Calculated properties

r2SCAN0 predicts that Mg2 S3 Se1 Zn2 [Pm, No. 6] (-0.8% strain applied along the [010] axis) has a calculated band gap of 4.4 eV. PET-OMAD-S (machine-learned potential) gives Al2 K1 Rb1 Te4 [P2/m, No. 10] a bulk modulus of 11 GPa. DFT-PBEsol gives Bi1 I6 In2 Rb1 [R3, No. 146] a hole mass (harmonic mean over directions) of 0.603 m_e, an elastic constant C11 of 10.84 GPa, an elastic constant C12 of 10.54 GPa, an elastic constant C13 of 10.64 GPa and an elastic constant C33 of 15.42 GPa. WC predicts that Ag1 In1 Ni2 [P63/mmc, No. 194] (remark: doubtful: the average over energy may be far from the value at the Fermi level itself, and can even change the other way) has a density of states within about 0.2 eV of the Fermi level of 0.664 states/eV per atom.